DFT results

| Compound | Symmetry | Case | Theory | Remark | Total magnetic moment per cell [μB] | Maximum spin magnetic moment on a single atom [μB] |
|---|---|---|---|---|---|---|
| Pb7Bi4Se13 | P-1 | neutral Se-on-Bi antisite (site 1 of 2), 48-atom cell | AM05 | doubtful | 0.001 | 0.000 |
| CsMnCrF6 | P312 | neutral Li_i, 27-atom host supercell | DFT (PBEsol) | - | 25 | 4.537 |
| Pb3SnO6 | R-3 | In_Pb (site 1 of 2), In doping level: 16.7% | rev-vdW-DF2 | - | 0.931 | 0.092 |
| HCuOF | P21/c | Zn_Cu, substitution level 1/8 | r2SCAN+D4 | - | 1 | 0.725 |
| melilite-type Ca2CoSi2O7 | - | Na_Ca, substitution level 1/8 | r2SCAN+rVV10 | - | 13 | 2.657 |
| antifluorite dilithium oxide | - | Cd_Li, Cd doping level: 2.5% | MVS | - | 0.998 | 0.196 |
| CaRuO4 | I41/amd | Na_Ca, substitution level 1/6 | r2SCAN+rVV10 | doubtful | 0.021 | 0.872 |
| Rb2MnSe2 | Ibam | Fe_Mn, substitution level 1/6 | r2SCAN meta-GGA | not the ground state | 29 | 4.441 |